famatinite Cu3SbS4 by DFT (r2SCAN) → shear modulus 30 GPa, Young's modulus 80 GPa
NiHfS2 [#156] by DFT (r2SCAN) → shear modulus 59 GPa, Young's modulus 153 GPa
Ti7WC8 [P4332] by DFT (r2SCAN) → shear modulus 211 GPa, Young's modulus 506 GPa
La2Si3O9 [#176] by DFT (r2SCAN) → shear modulus 32 GPa, Young's modulus 81 GPa